Calculated properties

With WC, we obtain for the Y-Rh-Cu-Zn compound YRhCuZn (F$\bar{4}$3m, No. 216) (cell parameters taken from YRhPdZn) a computed bandgap of 0.0 eV. With DFT (r2SCAN), we obtain for the Sc-Nb-W compound ScNbW$_{4}$ (F$\bar{4}$3m, No. 216) (cell parameters taken from ScZrW$_{4}$) an electron-phonon mass enhancement parameter λ of 0.209 and a 300 K electron mean free path of 16.77 nm. Calculations on Ti$_{3}$ZnO (titanium zinc oxide) (P6$_{3}$/mmc, No. 194) with DFT (LDA) yield a V/N of 13 Å³/atom. With DFT (LDA), we obtain for Ba$_{2}$AlGeP (P2$_{1}$/m, No. 11) a computed bandgap of 0.0 eV. Calculations on CsCl-type InLa (Pm-3m) with DFT (PBEsol) (remark: without LO-TO splitting) yield a maximum zone-center phonon frequency (no LO-TO splitting) of 104 cm⁻¹. With SevenNet-l3i5 (machine-learned potential), we obtain for Hf$_{2}$ZrCN$_{2}$ (P3m1, No. 156) a C44 of 137.6 GPa, a Poisson's ratio ν$_{H}$ in the Hill approximation of 0.276, a longitudinal sound speed in the polycrystalline material of 6.154 km s⁻¹, a S-wave velocity of the polycrystalline material of 3.423 km s⁻¹ and a Debye temperature derived from elastic moduli of 492.9 K. Calculations on V3Al (Pm-3n) with vdW-DF-C09 (remark: doubtful) yield a V/N of 14 Å³/atom. Calculations on Ga$_{3}$PAs$_{2}$ (Cmc2$_{1}$, No. 36) with DFT (PBEsol) (remark: without LO-TO splitting) yield a maximum zone-center phonon frequency (no LO-TO splitting) of 362 cm⁻¹. With DFT (r2SCAN), we obtain for MoO$_{3}$ (molybdenum trioxide) (P6$_{3}$, No. 173) (under biaxial strain of +1.2% in the (10$\bar{1}$0) plane) a cell parameter along the c axis of 4.685 angstrom, a theoretical density of 4.806 g/cm³, a mean nearest-neighbour (NN) spacing of 1.757 angstrom, a min. Mo–1NN distance of 1.755 angstrom, a longest Mo bond length in the first coordination shell of 1.759 angstrom and an out-of-plane strain normal to (10$\bar{1}$0) of -0.575 %. Experiment gives unstrained MoO3 (Pnma) a density of 4.7 g/cm³ (298 K). With DFT (PBEsol), we obtain for Zn$_{2}$Hg$_{4}$STe$_{5}$ (P3m1, No. 156) a bulk modulus B$_{0}$ of 46 GPa. With hybrid DFT (HSE06), we obtain for ZnAlSiN$_{3}$ (P2$_{1}$, No. 4) a ΔE$_{f}$ of -1.1 eV atom⁻¹. With DFT (r2SCAN), we obtain for WTiSiGe$_{3}$ (C2, No. 5) a unit-cell parameter a of 4.833 angstrom, a cell length b of 8.660 angstrom, a cell parameter along the c axis of 4.944 angstrom, a theoretical density of 8.784 g/cm³, a mean nearest-neighbour (NN) spacing of 2.553 angstrom and a mean nearest-neighbour (NN) distance of tungsten for a coordination number of 14 of 2.902 angstrom. With DFT (r2SCAN), we obtain for diamond (carbon) an average lattice thermal conductivity at 300 K of 2335 W m-1 K-1 and an average lattice thermal conductivity of the isotopically pure crystal at 300 K of 3356 W m-1 K-1. In experiments on it, the thermal conductivity is 2000 W/(m K) (diamond). Calculations on Ti$_{6}$AgTe$_{2}$ (titanium silver telluride) (P$\bar{6}$2m, No. 189) with AM05 yield a ΔE$_{f}$ of -0.3 eV atom⁻¹. With DFT (PBEsol), we obtain for ordered Sr$_{0.75}$Ca$_{0.25}$AuAs (C2/m, No. 12) a G$_{VRH}$ of 34.54 GPa, a Young's modulus (Voigt–Reuss–Hill average) of 88.00 GPa, a highest phonon frequency at q = 0 for the cell used in the calculation of 204.5 cm⁻¹, a Poisson's ratio ν$_{H}$ in the Hill approximation of 0.274, a longitudinal sound speed in the polycrystalline material of 3.680 km s⁻¹ and a S-wave velocity of the polycrystalline material of 2.053 km s⁻¹. With DFT (r2SCAN), we obtain for AuCoP (gold cobalt phosphide) (F$\bar{4}$3m, No. 216) a ΔE$_{f}$ of 0.1 eV atom⁻¹. Calculations on BaSr$_{2}$Sb$_{2}$ (barium strontium antimonide) (P$\bar{3}$m1, No. 164) with mTASK yield a hole conductivity effective mass (directional harmonic mean) of 0.996 mₑ. With hybrid DFT (HSE06), we obtain for V$_{3}$IrGeSi$_{3}$ (R3, No. 146) a computed bandgap of 0.0 eV. With rSCAN, we obtain for the Pt-Ag compound PtAg$_{2}$ (Cmcm, No. 63) (remark: doubtful: it includes the strain energy of another functional's geometry) a ΔE$_{f}$ of 0.0 eV atom⁻¹. With DFT (PBEsol), we obtain for the Ti-Nb-Pt-Al compound TiNbPtAl$_{3}$ (Amm2, No. 38) a lowest optical phonon frequency at Γ (imaginary shown as negative) of 121.4 cm⁻¹. With DD-RSH-CAM, we obtain for Sn$_{2}$CN$_{4}$ (Aea2, No. 41) (-1.2% uniaxial strain parallel to [001]) a computed minimum direct band gap of 4.032 eV. Calculations on Hf4Nb4NiPd3 (I4mm) with HISS yield a computed bandgap of 0.0 eV. Calculations on ordered In$_{0.25}$Ga$_{0.25}$Al$_{0.5}$As$_{0.25}$P$_{0.25}$Sb$_{0.5}$ (P1, No. 1) with DFT (PBEsol) (remark: doubtful: the gap is so narrow that the bands may be inverted) yield a hole conductivity effective mass (directional harmonic mean) of 0.127 mₑ. Calculations on TaS$_{2}$ (tantalum disulfide) (R$\bar{3}$m, No. 166) (-1.6% uniaxial strain parallel to [1$\bar{1}$00]) with r²SCAN+SOC yield a DOS near E$_{F}$ (about ±0.2 eV) of 0.495 states/eV per atom and an average v$_{F}$ of 5.332 10⁵ m/s.